Simulation summary

Task: estimate the the study of a defect in DD-RSH-CAM (with r2SCAN+rVV10's lattice and size correction) result for interstitial Ge in SiS2 (space group P21/c).
Answer: donor level below the CBM (DD-RSH-CAM) 2.83 eV, acceptor charge transition level (CTL) of the defect above EV in DD-RSH-CAM 4.20 eV and deepest defect level from the nearest band edge (DD-RSH-CAM) 2.18 eV

Q: What does a hydrogen-like model (on r2SCAN+rVV10's band mass) give for interstitial Sb in SbAs3Se6 (space group P21/m) (remark: a hydrogen-like estimate)?
A: The donor level below the CBM (DD-RSH-CAM) is 0.00 eV.

Q: What does the study of a defect in DD-RSH-CAM (with r2SCAN's lattice and size correction) give for K on Ca's site in calcium-ferrite-type CaGa2O4 (space group Pnma)?
A: The donor level below the CBM (DD-RSH-CAM) is 4.34 eV, the acceptor charge transition level (CTL) of the defect above EV in DD-RSH-CAM is 2.06 eV and the deepest defect level from the nearest band edge (DD-RSH-CAM) is 2.06 eV.

Q: What does the study of a defect in DD-RSH-CAM (with r2SCAN+rVV10's lattice and size correction) give for Se(As) in rhombohedral arsenic(III) telluride?
A: The donor level below the CBM (DD-RSH-CAM) is 0.18 eV, the acceptor charge transition level (CTL) of the defect above EV in DD-RSH-CAM is 0.19 eV and the deepest defect level from the nearest band edge (DD-RSH-CAM) is 0.18 eV.

Q: What does the study of a defect in DD-RSH-CAM (in r2SCAN+rVV10's lattice) give for Na(Zn) in Mg4ZnSe5 (space group R3m, No. 160)?
A: The donor level below the CBM (DD-RSH-CAM) is 2.93 eV, the acceptor charge transition level (CTL) of the defect above EV in DD-RSH-CAM is 1.16 eV and the deepest defect level from the nearest band edge (DD-RSH-CAM) is 1.16 eV.

Task: estimate the the study of a defect in DD-RSH-CAM (with r2SCAN's lattice and size correction) result for Cu(i) in Mg3ZnO4 (space group Cm, No. 8).
Answer: donor level below the CBM (DD-RSH-CAM) 0.47 eV, acceptor charge transition level (CTL) of the defect above EV in DD-RSH-CAM 5.95 eV and deepest defect level from the nearest band edge (DD-RSH-CAM) 3.00 eV

Q: What does the study of a defect in DD-RSH-CAM (with r2SCAN+rVV10's lattice and size correction) give for interstitial Zn in monoclinic As2Se3 (space group P21/c)?
A: The donor level below the CBM (DD-RSH-CAM) is 0.83 eV and the deepest defect level from the nearest band edge (DD-RSH-CAM) is 0.83 eV.

Q: What does the study of a defect in DD-RSH-CAM (with r2SCAN's lattice and size correction) give for Zr(Ta) in M'-lutetium tantalate (space group P2/c, No. 13)?
A: The donor level below the CBM (DD-RSH-CAM) is 5.21 eV, the acceptor charge transition level (CTL) of the defect above EV in DD-RSH-CAM is 1.93 eV and the deepest defect level from the nearest band edge (DD-RSH-CAM) is 1.93 eV.

Q: What does a hydrogen-like model (on r2SCAN's band mass) give for Sn vacancy in Ca6Sn2O (space group Fm-3m) (remark: a hydrogen-like estimate)?
A: The donor level below the CBM (DD-RSH-CAM) is 0.00 eV and the deepest defect level from the nearest band edge (DD-RSH-CAM) is 0.01 eV.

Q: What does the study of a defect in DD-RSH-CAM (with r2SCAN's lattice and size correction) give for Zn(Si) in 8H-silicon carbide (space group P6_3mc, No. 186)?
A: The donor level below the CBM (DD-RSH-CAM) is 2.55 eV, the acceptor charge transition level (CTL) of the defect above EV in DD-RSH-CAM is 1.09 eV and the deepest defect level from the nearest band edge (DD-RSH-CAM) is 1.24 eV.

Q: What does the study of a defect in DD-RSH-CAM (with r2SCAN's lattice and size correction) give for I(i) in B4 zinc(II) oxide?
A: The donor level below the CBM (DD-RSH-CAM) is 0.26 eV and the deepest defect level from the nearest band edge (DD-RSH-CAM) is 1.19 eV.

Q: What does the study of a defect in DD-RSH-CAM (with r2SCAN+rVV10's lattice and size correction) give for Bi(Se) in Ag2In2Se3S (space group C2, No. 5)?
A: The donor level below the CBM (DD-RSH-CAM) is 1.12 eV, the acceptor charge transition level (CTL) of the defect above EV in DD-RSH-CAM is 1.33 eV and the deepest defect level from the nearest band edge (DD-RSH-CAM) is 0.36 eV.

Q: What does a hydrogen-like model (on r2SCAN+rVV10's band mass) give for Ag(i) in SnGeTe2 (space group Pm, No. 6) (remark: a hydrogen-like estimate)?
A: The donor level below the CBM (DD-RSH-CAM) is 0.00 eV and the deepest defect level from the nearest band edge (DD-RSH-CAM) is 0.00 eV.

Q: What does the study of a defect in DD-RSH-CAM (with r2SCAN's lattice and size correction) give for As(i) in CdGa4As4Se (space group R3m, No. 160)?
A: The donor level below the CBM (DD-RSH-CAM) is 0.35 eV, the acceptor charge transition level (CTL) of the defect above EV in DD-RSH-CAM is 1.25 eV and the deepest defect level from the nearest band edge (DD-RSH-CAM) is 0.35 eV.

Q: What does the study of a defect in DD-RSH-CAM (with r2SCAN+rVV10's lattice and size correction) give for Na(Se) in beta-indium monoselenide?
A: The donor level below the CBM (DD-RSH-CAM) is 0.40 eV, the acceptor charge transition level (CTL) of the defect above EV in DD-RSH-CAM is 1.50 eV and the deepest defect level from the nearest band edge (DD-RSH-CAM) is 0.40 eV.

Task: estimate the a hydrogen-like model (on r2SCAN's band mass) result for Li(i) in MgCdSi2As4 (space group I-4, No. 82) (remark: a hydrogen-like estimate).
Answer: donor level below the CBM (DD-RSH-CAM) 0.03 eV and deepest defect level from the nearest band edge (DD-RSH-CAM) 0.03 eV

Q: What does the study of a defect in DD-RSH-CAM (with r2SCAN's lattice and size correction) give for interstitial P in Ag2In2SiS6 (space group Cc)?
A: The donor level below the CBM (DD-RSH-CAM) is 1.54 eV, the acceptor charge transition level (CTL) of the defect above EV in DD-RSH-CAM is 1.77 eV and the deepest defect level from the nearest band edge (DD-RSH-CAM) is 1.24 eV.

Q: What does the study of a defect in DD-RSH-CAM (on r2SCAN+rVV10's structures) give for interstitial Li in Ge2SeS (space group P21/m)?
A: The donor level below the CBM (DD-RSH-CAM) is 0.55 eV, the acceptor charge transition level (CTL) of the defect above EV in DD-RSH-CAM is 0.95 eV and the deepest defect level from the nearest band edge (DD-RSH-CAM) is 0.55 eV.

Q: What does the study of a defect in DD-RSH-CAM (with r2SCAN's lattice and size correction) give for K(Ba) in BaPbTi2O6 (space group Amm2, No. 38)?
A: The donor level below the CBM (DD-RSH-CAM) is 3.62 eV, the acceptor charge transition level (CTL) of the defect above EV in DD-RSH-CAM is 0.34 eV and the deepest defect level from the nearest band edge (DD-RSH-CAM) is 0.34 eV.

Task: estimate the the study of a defect in DD-RSH-CAM (with r2SCAN+rVV10's lattice and size correction) result for As(Se) in Se2O5 (diselenium pentoxide) (space group P2_1/c, No. 14).
Answer: donor level below the CBM (DD-RSH-CAM) 6.34 eV, acceptor charge transition level (CTL) of the defect above EV in DD-RSH-CAM 2.32 eV and deepest defect level from the nearest band edge (DD-RSH-CAM) 2.32 eV

Q: What does the study of a defect in DD-RSH-CAM (with r2SCAN+rVV10's lattice and size correction) give for As(i) in luzonite-type InGa3As4?
A: The donor level below the CBM (DD-RSH-CAM) is 0.01 eV, the acceptor charge transition level (CTL) of the defect above EV in DD-RSH-CAM is 1.13 eV and the deepest defect level from the nearest band edge (DD-RSH-CAM) is 0.01 eV.

Q: What does a hydrogen-like model (on r2SCAN's band mass) give for Ga(Hg) in HgGa4As4S (space group R3m, No. 160) (remark: a hydrogen-like estimate)?
A: The donor level below the CBM (DD-RSH-CAM) is 0.00 eV and the deepest defect level from the nearest band edge (DD-RSH-CAM) is 0.00 eV.

Q: What does the study of a defect in DD-RSH-CAM (with r2SCAN+rVV10's lattice and size correction) give for Ga(Ge) in GeSeCl2 (space group Pnna, No. 52)?
A: The donor level below the CBM (DD-RSH-CAM) is 3.45 eV, the acceptor charge transition level (CTL) of the defect above EV in DD-RSH-CAM is 1.77 eV and the deepest defect level from the nearest band edge (DD-RSH-CAM) is 1.77 eV.

Task: estimate the a hydrogen-like model (on r2SCAN's band mass) result for Li(i) in ZnGa2SiAs4 (space group I-42m, No. 121) (remark: a hydrogen-like estimate).
Answer: donor level below the CBM (DD-RSH-CAM) 0.01 eV and deepest defect level from the nearest band edge (DD-RSH-CAM) 0.01 eV

Q: What does the study of a defect in DD-RSH-CAM (with r2SCAN+rVV10's lattice and size correction) give for H(i) in As2Te2Se (space group R-3m, No. 166)?
A: The donor level below the CBM (DD-RSH-CAM) is 0.24 eV, the acceptor charge transition level (CTL) of the defect above EV in DD-RSH-CAM is 0.36 eV, the deepest defect level from the nearest band edge (DD-RSH-CAM) is 0.24 eV and the DD-RSH-CAM formation energy of H_i⁺ at the VBM referenced to H2 gas is 1.15 eV.

Q: What does a hydrogen-like model (on r2SCAN+rVV10's band mass) give for Li(i) in MgHgSn2P4 (space group I-4, No. 82) (remark: a hydrogen-like estimate)?
A: The donor level below the CBM (DD-RSH-CAM) is 0.01 eV and the deepest defect level from the nearest band edge (DD-RSH-CAM) is 0.01 eV.

Task: estimate the the study of a defect in DD-RSH-CAM (with r2SCAN+rVV10's lattice and size correction) result for interstitial Na in Sn3O4 (space group P21/c).
Answer: donor level below the CBM (DD-RSH-CAM) 0.50 eV, acceptor charge transition level (CTL) of the defect above EV in DD-RSH-CAM 2.41 eV and deepest defect level from the nearest band edge (DD-RSH-CAM) 0.50 eV

Q: What does a hydrogen-like model (on r2SCAN+rVV10's band mass) give for As on Sn's site in ZnIn2SnAs4 (space group I-42m) (remark: a hydrogen-like estimate)?
A: The donor level below the CBM (DD-RSH-CAM) is 0.00 eV and the deepest defect level from the nearest band edge (DD-RSH-CAM) is 0.00 eV.

Q: What does the study of a defect in DD-RSH-CAM (with r2SCAN's lattice and size correction) give for Ti(i) in Sc2TiO5 (space group Cmc2_1, No. 36)?
A: The donor level below the CBM (DD-RSH-CAM) is 1.16 eV.

Task: estimate the the study of a defect in DD-RSH-CAM (with r2SCAN+rVV10's lattice and size correction) result for Sn vacancy in Ag2HgSnTe3S (space group Cm).
Answer: donor level below the CBM (DD-RSH-CAM) 0.37 eV and deepest defect level from the nearest band edge (DD-RSH-CAM) 0.34 eV

Task: estimate the the study of a defect in DD-RSH-CAM (with r2SCAN's lattice and size correction) result for K(Sr) in SrZnO2 (strontium zinc oxide) (space group Pnma, No. 62).
Answer: donor level below the CBM (DD-RSH-CAM) 4.10 eV, acceptor charge transition level (CTL) of the defect above EV in DD-RSH-CAM 1.22 eV and deepest defect level from the nearest band edge (DD-RSH-CAM) 1.22 eV

Task: estimate the a hydrogen-like model (on r2SCAN+rVV10's band mass) result for Zn(Ag) in AgZnGaTe3 (space group Cm, No. 8) (remark: a hydrogen-like estimate).
Answer: donor level below the CBM (DD-RSH-CAM) 0.01 eV and deepest defect level from the nearest band edge (DD-RSH-CAM) 0.01 eV